TmTl(110) [Pm-3m] on top of TaN(100) [Fm-3m], lattice match 2; r2SCAN+rVV10; W_sep 2.04 J m-2; shortest film–substrate distance 2.27 angstrom; contact potential difference 0.737 eV
BaS(100) [Fm-3m] with a Ti2InN(0001) [P6_3/mmc] overlayer, lattice match 2; r2SCAN+rVV10 with HSE06 band edges (remark: this method failed a lab check: a barrier's change between two metals on one substrate); n-type Schottky barrier -0.0102 eV; p-type Schottky barrier 3.08 eV
NaScO2(0001) [R-3m] on top of NdBO3(011) [Pnma]; r2SCAN+rVV10; W_sep 1.83 J m-2; shortest film–substrate distance 2.13 angstrom; interface dipole (ID) -2.62 eV
bilayer Nb2CuSe4; r2SCAN+rVV10 (remark: this method failed a lab check: work of separation); work of separation W_sep 0.401 J m-2
monolayer YOBr stacked on monolayer WSi2N4; r2SCAN+rVV10 with HSE06 band edges (remark: this method failed a lab check: barrier for holes); hole barrier from WSi2N4 into YOBr 2.38 eV
Pnnm NiSb2(110) on R-3m KNdTe2(0001); r2SCAN+rVV10 (remark: this method failed a lab check: work of separation); W_sep 0.422 J m-2
Hf2S(0001) [P6_3/mmc] on top of GeSe(100) [Pnma]; r2SCAN+rVV10; shortest film–substrate distance 2.63 angstrom; interface dipole (ID) 0.786 eV
Hf3Ge2(100) [P4/mbm] on top of ZrC(100) [Fm-3m]; r2SCAN+rVV10; W_sep 2.76 J m-2; shortest film–substrate distance 2.14 angstrom; contact potential difference -0.494 eV
LaCuO2(01-12) [R-3m] on top of SrTiO3(100) [Pm-3m]; r2SCAN+rVV10; W_sep 1.74 J m-2; shortest film–substrate distance 1.90 angstrom; interface dipole (ID) -1.02 eV
Sr(10-11) [P6_3/mmc] on top of Ba2ZnN2(001) [I4/mmm]; r2SCAN+rVV10 (remark: this method failed a lab check: work of separation); W_sep 1.08 J m-2
Ama2 Sr2SnS4(100) on F-43m InP(110); r2SCAN+rVV10; W_sep 0.747 J m-2; shortest film–substrate distance 2.63 angstrom; interface dipole (ID) -1.66 eV
K0.5Ag0.5NbO3/Ba0.5Pb0.5HfO3 on PrScO3(001); a dielectric-dependent hybrid + spin-orbit coupling (remark: this method failed a lab check: barrier for electrons); electron barrier from K0.5Ag0.5NbO3 into Ba0.5Pb0.5HfO3 1.48 eV